[DFT (r2SCAN)] Mg3Y4Co2 in P2/m, [100] axis strained uniaxially by +1.5%: mean density of states in a window of roughly ±0.2 eV centred on EF = 0.774 states/eV per atom, energy difference ΔE with respect to the unstrained lattice = 0.506 meV per atom, σ_uniaxial (tensile > 0) = 0.519 GPa
[hybrid DFT (HSE06)] Ag2Al in Pmmn, under biaxial strain of -1.5% in the (001) plane, other dimensions fixed: mean density of states in a window of roughly ±0.2 eV centred on EF = 0.283 states/eV per atom
[SG4] Al5N3As2 in R3m: mean density of states in a window of roughly ±0.2 eV centred on EF = 0.168 states/eV per atom
[DFT (PBEsol)] In2SnS in Pmn21, on the lattice of In2SnSe: mean density of states in a window of roughly ±0.2 eV centred on EF = 0.142 states/eV per atom